Within r2SCAN+rVV10, the arsenene monolayer/Al(110) interface is found to have a vacuum level shift on adding the 2D layer of 0.159 eV.

Within r2SCAN+rVV10, the MoTe2 monolayer/Al(111) interface is found to have a vacuum level shift on adding the 2D layer of -0.004 eV.

monolayer arsenene on Ir(110) was studied in r2SCAN+rVV10 (remark: the sheet didn't stay whole), where its vacuum level shift on adding the 2D layer equals -0.414 eV.

Within r2SCAN+rVV10, monolayer Bi2Se3 on VS2 is found to have a vacuum level shift on adding the 2D layer of -0.187 eV.

the ZrSe2 monolayer/1T-TaS2 interface was studied in r2SCAN+rVV10, where its vacuum level shift on adding the 2D layer equals 0.003 eV.

Within r2SCAN+rVV10, the MoSe2 monolayer/Al(111) interface is found to have a vacuum level shift on adding the 2D layer of 0.165 eV.

Within r2SCAN+rVV10, the GeS monolayer/1T-TaSe2 interface is found to have a vacuum level shift on adding the 2D layer of -0.076 eV.

Within r2SCAN+rVV10, the MoS2 monolayer/AuAl2(111) interface is found to have a vacuum level shift on adding the 2D layer of 0.359 eV.

the Bi2Se3 monolayer/AuAl2(111) interface was studied in r2SCAN+rVV10, where its vacuum level shift on adding the 2D layer equals 0.005 eV.

the PtTe2 monolayer/Cu(110) interface was studied in r2SCAN+rVV10, where its vacuum level shift on adding the 2D layer equals 0.078 eV.

monolayer GaSe on 1T-TaSe2 was studied in r2SCAN+rVV10, where its vacuum level shift on adding the 2D layer equals -0.155 eV.

Within r2SCAN+rVV10, the ZrSe2 monolayer/Ag(100) interface is found to have a vacuum level shift on adding the 2D layer of 0.792 eV.